{"compound": "monoclinic Sr5Ca3N4Se", "space_group": "Cm, #8", "method": "PBEsol+D3(BJ)", "remark": "doubtful: it includes the strain energy of another functional's geometry", "ΔE_mix vs. F-43m Ca8N4Se and F-43m Sr8N4Se [meV per atom]": -23.40}